First-principles data

The (11-20) surface of InGa2Al2As5 [R3m] (4.1 Å film) was studied in DFT (LDA) (remark: doubtful: it includes the strain energy of another functional's geometry), where its surface energy equals 0.65 J/m².
Within PBE+D3(BJ), a two-dimensional crystal of gallium sulfide (GaS) [No. 160] (1 monolayer) is found to have a cleavage energy of 0.30 J/m².
Within DFT-r2SCAN, intermetallic ScAu2 [No. 139] is found to have a density of states within about 0.2 eV of the Fermi level of 0.332 states/eV per atom and a mean Fermi velocity of 6.111 10⁵ m/s.
Within DFT-PBEsol, a neutral Si vacancy (site 2 of 4) in ZrTiSi4 [Amm2] (30-atom cell, from the pure elements) is found to have a formation energy of 1.21 eV.